Task: estimate the MACE-MPA-0 (machine-learned potential) result for SnGe (space group R-3m) (+1.5% biaxial strain in the (0001) plane).
Answer: V/N 29.5 A^3/atom

Task: estimate the DFT (PBE) result for CdCaC2O6 (space group R-3, No. 148).
Answer: V/N 12.4 A^3/atom

Task: estimate the PET-MAD-S 1.6 (machine-learned potential) result for Pb4S3Se (space group R-3m, No. 166) (uniaxial [0001] strain of -2.4%).
Answer: V/N 27.3 A^3/atom

Task: estimate the PET-OMAD-S (machine-learned potential) result for BST50 (space group P4/mmm, No. 123) (uniaxial [001] strain of -1.5%).
Answer: V/N 12.1 A^3/atom